amorphous In-Zn oxide (In:Zn = 1:1), O atom (of those within 4 Å) whose 1s level changes most at interstitial H (charge -1)
functional: HSE06 on r2SCAN geometries
remark: such values missed their lab check; a learned potential made the glass; some sites may ionize in a larger cell; some sites include a lasting rearrangement of the glass; most sites probably have a lower form
mean abs(C_Q) of ¹⁷O bonded to 3 In and 1 Zn (3 sites): 3.00 MHz

amorphous 2:1:1 indium-gallium-zinc oxide, O atom (of those within 4 Å) whose 1s level changes most at an O vacancy holding two H (charge 0)
functional: LAK on r2SCAN geometries
remark: such values missed their lab check; a learned potential made the glass; some sites include a lasting rearrangement of the glass
¹⁷O C_Q magnitude (mean of 6 sites): 2.41 MHz
unsigned ¹⁷O QCC (C_Q), min. over 6 sites: 1.43 MHz
6-site maximum of the magnitude of C_Q = eQV_zz/h for O-17: 3.36 MHz
standard deviation (1σ) of the magnitude of the ¹⁷O quadrupolar coupling constant C_Q over 6 sites: 0.63 MHz

amorphous InGaZnO4 (cooled at 270 K/ps), O atom (of those within 4 Å) whose 1s level changes most at interstitial H (charge -1)
functional: LAK on r2SCAN geometries
remark: such values missed their lab check; a learned potential made the glass; some sites aren't minima in HSE06; some sites include a lasting rearrangement of the glass; most sites probably have a lower form
¹⁷O C_Q magnitude (mean of 32 sites): 3.91 MHz
unsigned ¹⁷O QCC (C_Q), min. over 32 sites: 1.56 MHz
32-site maximum of the magnitude of C_Q = eQV_zz/h for O-17: 6.03 MHz
standard deviation (1σ) of the magnitude of the ¹⁷O quadrupolar coupling constant C_Q over 32 sites: 1.43 MHz
mean abs(C_Q) of ¹⁷O bonded to 1 Ga and 3 Zn (3 sites): 2.58 MHz
mean abs(C_Q) of ¹⁷O bonded to 2 In and 1 Ga (6 sites): 4.84 MHz